Al2 As1 Sb1 [P3m1, No. 156]; PW91; hole mass (harmonic mean over directions) 0.227 m_e
zinc-blende InN; PW91; shear modulus (Hill average) 52.94 GPa; Young's modulus (Hill average) 139.1 GPa; elastic constant C11 162.6 GPa; elastic constant C12 104.9 GPa; elastic constant C44 79.41 GPa; Poisson's ratio (Hill average) 0.313
Ge2 Si2 Ti3 V1 [Pmmm, No. 47], at 4 GPa; DFT (PBE); lattice constant a 3.560 Å; lattice constant b 4.383 Å; lattice constant c 7.481 Å; density 5.633 g/cm³; mean distance to the nearest neighbour 2.570 Å; shortest distance from Ti to its first shell of neighbours 2.567 Å
Hf1 O4 Zr1 [Pmmn, No. 59], -1% biaxial strain in the (001) plane; PET-MAD-S 1.6 (machine-learned potential); energy relative to the unstrained cell 4.157 meV/atom; mean in-plane stress, positive in tension -6.026 GPa
Hf1 Se4 Zr1, free-standing 2D crystal, -1.5% uniaxial strain along a shortest lattice vector; HSE06 hybrid DFT; ionization potential 5.87 eV
Ba1 Fe1 O3 [P6<sub>3</sub>/mmc, No. 194]; r2SCAN meta-GGA; density of states within about 0.2 eV of the Fermi level 0.293 states/eV per atom; spin polarisation near the Fermi level -100 %; largest spin moment on one atom 1.733 μB
2H-AlN, at 2.5 GPa; HSE06 hybrid DFT; computed band gap 5.67 eV [experiment: AlN (hexagonal, P63mc) at ambient pressure: band gap 6.0 eV]
Ge1 Mg1 O6 Si2 [R3, No. 146]; PBE+U; hole mass (harmonic mean over directions) 1.614 m_e